Computed values

Task: estimate the HSE06 on r2SCAN geometries result for Pt on an interstitial site at the Frank sessile partial dislocation of interstitial type in cubic Si (silicon) (#227) (Burgers vector 1/3⟨111⟩, line along ⟨110⟩, fault plane (111), core structure: 5/7 ring, with every atom fourfold, one defect per 15.4 Å of line) (remark: the same calculation in r2SCAN missed its lab check).
Answer: Eb to the dislocation (q = 0, Eb > 0 attractive) 1.87 eV

Q: What does HSE06 ΔSCF on r2SCAN+rVV10 geometries give for an Al atom (bonded to 2 C and Cl, and to F of the surface) of intact adsorbed AlMe2Cl on AlN(0001), with three F for every four top Al atoms (coverage 1.00 per nm²) (remark: its lab check passed, but had no case like this; the slab has an unscreened polarization field; the slab's own field lowers the top's lines by roughly 0.55 eV against the substrate's; its calibration, in a metal, may not carry over; at best metastable, as a reacted form is lower; a bond of the surface opens)?
A: The EB(Al 2p3/2) (adsorbate-free surface E_vac = 0, calibrated to one experimental line) is 81.18 eV.

Task: estimate the optB88-vdW on rev-vdW-DF2 geometries result for an ordered monolayer of the carboxylic acid C13H10O2 (R-COOH → RCOO* + H*, R = biphenyl-4-yl, H* on a surface anion) on bare GaN(10-10) (4.06 molecules per nm², 2 per cell) (remark: not checked against measurements).
Answer: monolayer formation energy per molecule from the uncoated substrate and the vapor (negative values favorable) -4.20 eV

Task: estimate the RPBE//r2SCAN+rVV10 result for the reaction Hf(acac)3* + F* + Sn(acac)2(g) → Hf(acac)4* + SnF(acac)(g) at a top Hf atom (originally bonded to 6 F; already out on the surface, 6.3 Å from its lattice site) on fluorinated (-111) surface of monoclinic HfO2 with 18.3 F atoms per nm² (surface: rebuilt, cell area: 1.31 nm²) (remark: not checked against measurements; a state may be metastable; crowded by its periodic images; the surface has many rebuilt forms, and lower ones may exist; the surface is metastable, as it has a lower form).
Answer: reaction energy of the ligand's uptake 1.65 eV